Ta2WCo9 (No. 123); DFT (r2SCAN); mean interband ε″ (800–2500 nm): 29
La3Ni2Al7 (No. 166); DFT (r2SCAN); mean interband ε″ (800–2500 nm): 36